We ran DFT (PBEsol) on AlGaB2As4 [P-42m] (on the lattice of AlGaB2P4) and found that its average nearest-neighbor distance is 2.109 angstrom and its average nearest-neighbor distance at the 4-coordinate As site is 2.171 angstrom.

When CdMnSe2 [Pm, #6] (biaxially strained by +1% in the (100) plane) is calculated with r2SCAN meta-GGA (remark: doubtful), the reciprocal of the direction-averaged inverse hole effective mass is 0.424 m_0.

When LiAuCl2 [P4/mmm, #123] is calculated with DFT (PBEsol), the ΔEf is -0.6 eV per atom.

We ran DFT (PBE) on Ga3AlO6 [Cm, #8] (biaxially strained by +3% in the (001) plane) (remark: doubtful) and found that its reciprocal of the direction-averaged inverse hole effective mass is 0.913 m_0.

We ran PET-MAD-S 1.6 (machine-learned potential) on Ge3C [P-3m1, #164] and found that its frequency of the lowest Γ-point optical mode (negative values denote imaginary frequencies) is -251.6 cm-1.

We ran r2SCAN+D3(BJ) on L12 La3In [Pm-3m] and found that its ΔEf is -0.4 eV per atom.

We ran DFT (PBEsol) on Hf3TiO8 [Amm2, #38] and found that its mean atomic volume is 11 A^3/atom.

When Ca2LaRuO6 [R-3] is calculated with r2SCAN meta-GGA (remark: not the ground state), the electron effective mass is 1.00 m_0.

When YAlO3 [C2/m, #12] is calculated with DFT (PBE) (remark: doubtful), the reciprocal of the direction-averaged inverse hole effective mass is 1.367 m_0.

When inverse spinel MgGa2O4 [Imma, #74] (uniaxial strain ∥ [010]: -2.4%, transverse dimensions constant) is calculated with r2SCAN meta-GGA, the average nearest-neighbor distance is 1.893 angstrom, the shortest Ga–neighbor distance in the first coordination shell is 1.837 angstrom and the maximum distance from Ga to its first-shell neighbors is 1.993 angstrom.

We ran GW (G₀W₀@PBE) on Li6PAs [P-6m2, #187] (biaxially strained by +4.5% in the (10-10) plane) and found that its calculated smallest direct gap is 2.229 eV.

When SnGeSi6 [P-42m, #111] (ε_[110] = +2.25%, uniaxial) is calculated with DFT (PBE), the frequency of the lowest Γ-point optical mode (negative values denote imaginary frequencies) is 84.64 cm-1.